First-principles data

LaAuGa2 in Cmcm was studied in r2SCAN, where its mean Bader basin volume (La) equals 21.6 Å³, its mean Bader basin volume (Au) equals 25.1 Å³ and its mean Bader basin volume (Ga) equals 18.5 Å³. Within r2SCAN, KHg(BC3N3)(CN) in P21/c is found to have a mean Bader basin volume (K) of 21.3 Å³, a mean Bader basin volume (Hg) of 26.4 Å³, a mean Bader basin volume (B) of 3.6 Å³, a mean Bader basin volume (C) of 12.5 Å³ and a mean Bader basin volume (N) of 22.6 Å³. Ta5Mn4P4 in I4/m was studied in r2SCAN, where its mean Bader basin volume (Ta) equals 14.2 Å³, its mean Bader basin volume (Mn) equals 10.4 Å³ and its mean Bader basin volume (P) equals 15.9 Å³. Cs2KBr3 in P-3m1 was studied in r2SCAN+rVV10, where its mean Bader basin volume (Cs) equals 40.5 Å³, its mean Bader basin volume (K) equals 22.9 Å³ and its mean Bader basin volume (Br) equals 48.4 Å³. K2Cu3As4O12 in C2/m was studied in r2SCAN+U, where its mean Bader basin volume (K) equals 19.2 Å³, its mean Bader basin volume (Cu) equals 10.3 Å³, its mean Bader basin volume (As) equals 12.0 Å³ and its mean Bader basin volume (O) equals 14.6 Å³. Ba6As3O in Cmc21 was studied in r2SCAN+rVV10, where its mean Bader basin volume (Ba) equals 33.8 Å³, its mean Bader basin volume (As) equals 51.3 Å³ and its mean Bader basin volume (O) equals 21.3 Å³. Within r2SCAN, Zr3Co2In2 in Cmmm is found to have a mean Bader basin volume (Zr) of 16.4 Å³, a mean Bader basin volume (Co) of 16.1 Å³ and a mean Bader basin volume (In) of 25.8 Å³. Within r2SCAN, Ca2Au4InGa3 in P-4m2 is found to have a mean Bader basin volume (Ca) of 14.8 Å³, a mean Bader basin volume (Au) of 27.4 Å³, a mean Bader basin volume (In) of 20.8 Å³ and a mean Bader basin volume (Ga) of 17.0 Å³. Cu6ZnIn in P-6m2 was studied in r2SCAN, where its mean Bader basin volume (Cu) equals 12.5 Å³, its mean Bader basin volume (Zn) equals 12.5 Å³ and its mean Bader basin volume (In) equals 15.5 Å³. BiCr2TiO8 in Cmmm was studied in r2SCAN+U, where its mean Bader basin volume (Bi) equals 12.3 Å³, its mean Bader basin volume (Cr) equals 7.4 Å³, its mean Bader basin volume (Ti) equals 6.8 Å³ and its mean Bader basin volume (O) equals 12.1 Å³. Ti2Ta5Nb5 in C2/m was studied in r2SCAN, where its mean Bader basin volume (Ti) equals 12.0 Å³, its mean Bader basin volume (Ta) equals 19.9 Å³ and its mean Bader basin volume (Nb) equals 18.3 Å³. yttrium tribromide in R-3 was studied in r2SCAN+rVV10, where its mean Bader basin volume (Y) equals 14.6 Å³ and its mean Bader basin volume (Br) equals 40.1 Å³. Within r2SCAN, Ba2LaAu6 in P6/mmm is found to have a mean Bader basin volume (Ba) of 25.0 Å³, a mean Bader basin volume (La) of 23.2 Å³ and a mean Bader basin volume (Au) of 27.8 Å³. BaAu2In in P63/mmc was studied in r2SCAN, where its mean Bader basin volume (Ba) equals 28.7 Å³, its mean Bader basin volume (Au) equals 29.0 Å³ and its mean Bader basin volume (In) equals 24.6 Å³. CaAuZn2 in Cmcm was studied in r2SCAN, where its mean Bader basin volume (Ca) equals 14.2 Å³, its mean Bader basin volume (Au) equals 28.3 Å³ and its mean Bader basin volume (Zn) equals 19.1 Å³. Within r2SCAN, Sc2Zr3Ni2 in C2/m is found to have a mean Bader basin volume (Sc) of 13.3 Å³, a mean Bader basin volume (Zr) of 21.4 Å³ and a mean Bader basin volume (Ni) of 23.7 Å³. Ca2Ni3PdGe4 in P-4m2 was studied in r2SCAN, where its mean Bader basin volume (Ca) equals 13.1 Å³, its mean Bader basin volume (Ni) equals 15.4 Å³, its mean Bader basin volume (Pd) equals 19.8 Å³ and its mean Bader basin volume (Ge) equals 18.6 Å³. Within r2SCAN+U, NaCeCdCl6 in P-31c is found to have a mean Bader basin volume (Na) of 10.0 Å³, a mean Bader basin volume (Ce) of 20.2 Å³, a mean Bader basin volume (Cd) of 15.9 Å³ and a mean Bader basin volume (Cl) of 34.1 Å³. Y8S7 in Fm-3m was studied in r2SCAN, where its mean Bader basin volume (Y) equals 17.9 Å³ and its mean Bader basin volume (S) equals 27.1 Å³. AcCoH6 in R-3m was studied in r2SCAN, where its mean Bader basin volume (Ac) equals 22.6 Å³, its mean Bader basin volume (Co) equals 11.0 Å³ and its mean Bader basin volume (H) equals 6.8 Å³. Rb3Pm2ErO6 in C2/m was studied in r2SCAN, where its mean Bader basin volume (Rb) equals 23.6 Å³, its mean Bader basin volume (Pm) equals 16.6 Å³, its mean Bader basin volume (Er) equals 13.2 Å³ and its mean Bader basin volume (O) equals 16.2 Å³. Within r2SCAN, NiZnP in F-43m is found to have a mean Bader basin volume (Ni) of 11.3 Å³, a mean Bader basin volume (Zn) of 11.3 Å³ and a mean Bader basin volume (P) of 17.8 Å³. RbYSe2 in P63/mmc was studied in r2SCAN+rVV10, where its mean Bader basin volume (Rb) equals 28.1 Å³, its mean Bader basin volume (Y) equals 15.4 Å³ and its mean Bader basin volume (Se) equals 38.4 Å³. BaCa2Zn4 in Immm was studied in r2SCAN, where its mean Bader basin volume (Ba) equals 28.8 Å³, its mean Bader basin volume (Ca) equals 17.4 Å³ and its mean Bader basin volume (Zn) equals 31.8 Å³.